Simulation summary

A $\mathrm{O_{i}}$-$\mathrm{O_{i}}$ pair in ferroelectric orthorhombic HfO$_2$ (q = +1, S = 1/2, approximately C1 symmetry) was studied in r2SCAN on HSE06 geometries (remark: this charge is never the stable one; the electron may be partly the host's own), where its net spin on all the Hf atoms equals -0.01 electrons and its net spin on all the O atoms equals 1.01 electrons.